DFT results

[HSE06] ScPtGe [Pnma, orthorhombic], palladium substitutional on platinum, substituted fraction x = 1/8: energy of substitution = 0.52 eV
[HSE06] Sc₆As₅Se(010) surface [C2/m, monoclinic], film thickness 11.5 Å: work function φ = 3.87 eV
[HISS] Cr [Im-3m], Cu substituting for Cr, 1 in 32: average DOS within approximately ±0.4 eV of the Fermi level = 0.403 states/eV per atom
[r2SCAN] Sc4O5 [I4/m], (001) surface, 8.6 Å film: work function φ = 1.58 eV
[HSEsol] MgLaRh4 [F-43m], neutral Rh-on-Mg antisite, 24-atom cell: average DOS within approximately ±0.4 eV of the Fermi level = 0.723 states/eV per atom
[r2SCAN+D3(BJ)] BiSbAs₂Se₂ [C2/m, monoclinic] (remark: doubtful: the cell and its end members may not have kept one structure): BiAsSe–SbAsSe mixing energy (C2/m endmembers as reference) = 1.668 meV per atom
[PET-OMAD-S (machine-learned potential)] Ta₄Nb₂TiC₇ [Cm, monoclinic], neutral carbon vacancy (site 7 of 7), 42-atom supercell, elemental reference states: formation energy = 0.39 eV
[MACE-MPA-0 (machine-learned potential)] HfZr₂S₆(11-20) surface [P-3m1, trigonal], film thickness 4.7 Å: surface energy γ = 0.07 J/m2